Calculated properties

r2SCAN+rVV10 gives MoSnSe₄ (No. 187) (at the lattice parameters of MoReSe₄) a density of states within about 0.2 eV of the Fermi level of 0.354 states/eV per atom. r2SCAN gives Hg₃SeTe₂ (No. 164) (remark: doubtful) a density of states within about 0.2 eV of the Fermi level of 0.430 states/eV per atom.